Simulation summary

compound	symmetry	case	method	ΔE_ads(CO) at the HSE06 level [eV]
C2MnS4Ta4	R-3m, #166	(0001) surface, slab: large	the study of adsorption in HSE06 (starting from r2SCAN+rVV10's structures)	0.01
GeTe3Zr	Pnma, #62	(010) surface	the study of adsorption in HSE06 (starting from r2SCAN+rVV10's structures)	-0.78
ScAg2Cd	Fm-3m	(110) surface	the study of adsorption in HSE06 (starting from r2SCAN's structures)	-1.50
CsIn3O5	Pnma	(101) surface	the study of adsorption in HSE06 (starting from r2SCAN's structures)	-0.19